Simulation summary

With PBEsol, we obtain for monoclinic Ga2AsP (space group Cm, No. 8) a lattice parameter along the a axis of 6.769 angstrom, a unit-cell parameter b of 11.72 angstrom, a c-axis length of 6.441 angstrom, a crystal density of 4.782 g/cm^3, an average nearest-neighbor distance ⟨dNN⟩ of 2.376 angstrom and a conventional unit-cell parameter β of 90.00 °.
Calculations on ε-FeSi-type NiSi(110) (film 9.5 angstroms in thickness) with r²SCAN yield an electronic DOS in a window of about ±0.2 eV centered on the Fermi energy of 0.372 states/eV per atom.
With BLYP, we obtain for orthorhombic ZnGeAsP (space group I212121, No. 24) a ΔE_mix vs. I-42d ZnGeAs2 and I-42d ZnGeP2 of 8.086 meV/atom.
With PET-OMat-S (machine-learned potential), we obtain for tetragonal Zr2HfN3 (space group I4/mmm, No. 139) a VRH shear modulus G of 130.3 GPa, a Young's modulus (Voigt–Reuss–Hill average) of 331.1 GPa, an elastic stiffness c11 of 413.8 GPa, an elastic stiffness c12 of 201.9 GPa, an elastic stiffness c13 of 117.5 GPa and an elastic stiffness c33 of 461.3 GPa.
Calculations on orthorhombic AlIn2Sb2As(100) (space group Imm2, No. 44) (film 6.6 angstroms in thickness) with PBE (remark: doubtful: it includes the strain energy of another functional's geometry) yield an E_surf of 0.43 J m⁻².
Calculations on an isolated sheet of trigonal ZrTe2 (space group P-3m1, No. 164) (thickness 1 layer) with PBE+D3(BJ) yield an average nearest-neighbor distance ⟨dNN⟩ of 2.897 angstrom, a vertical distance between the top and bottom atoms of 3.667 angstrom and a lattice parameter along the a axis of 3.885 angstrom.
With PBEsol, we obtain for Cd substituting for Hg in CaHgBi (space group F-43m) (1 in 8) an electronic DOS in a window of about ±0.4 eV centered on the Fermi energy of 0.548 states/eV per atom.
With PBE+D3(BJ), we obtain for a neutral Ga vacancy (site 4 of 7) in InGa7Se8 (space group P3m1) (48-atom cell) an average outward displacement of the defect's nearest neighbors of -0.618 angstrom and a greatest distance moved by any host atom of 1.196 angstrom.
Calculations on triclinic B3C6PN2 (space group P1, No. 1) with r²SCAN yield a reciprocal of the direction-averaged inverse hole effective mass of 0.359 m₀ and a highest zone-center phonon frequency of the computed cell of 1177 1/cm.
With PBEsol, we obtain for a neutral native As interstitial in anduoite (RuAs2) (in the ruthenium-rich limit, using a cell of 24 atoms) an E_f of 5.44 eV.
Calculations on tetragonal Bi2O2Se(101) (space group I4/mmm, No. 139) (film 7.4 angstroms in thickness) with HSE06@PBE yield an ionisation energy of 5.30 eV. In the lab, Bi2O2Se (I4/mmm) shows an ionisation energy of 5.1 eV (n-type, valence band level).
Calculations on a slab cut parallel to the (11-20) plane of NiTe (approximately 8 Å thick) with PBE yield an E_vac − EF of 4.56 eV.